Compound & Space group & System & Theory & Result \\
\hline
Gd$_2$Sc$_2$O & P4/mmm & at p = 8 GPa & hybrid DFT (HSE06) & density of electronic states g(E) within roughly 0.2 eV on either side of the Fermi level 0.523 states/eV per atom; near-E$_F$ spin polarization 2.82 %; largest local spin magnetic moment μ$_{spin}$ 6.962 μ_B \\
Sc$_3$Zr$_2$N$_4$ & R$\bar{3}$m & - & DFT (r2SCAN) & density of electronic states g(E) within roughly 0.2 eV on either side of the Fermi level 0.315 states/eV per atom \\
Hf$_5$Mo$_4$ & P$\bar{3}$m1 & - & TM & density of electronic states g(E) within roughly 0.2 eV on either side of the Fermi level 1.162 states/eV per atom \\
Pt$_3$Ni & P4/mmm & +0.8% uniaxial deformation along [001] & MS-B86bl & density of electronic states g(E) within roughly 0.2 eV on either side of the Fermi level 0.948 states/eV per atom; average electron speed at the Fermi level 4.404 10⁵ m/s; near-E$_F$ spin polarization -7.73 %; largest local spin magnetic moment μ$_{spin}$ 1.035 μ_B; E$_{strain}$ 0.527 meV atom⁻¹; axial stress under uniaxial loading (tensile positive) 1.698 GPa \\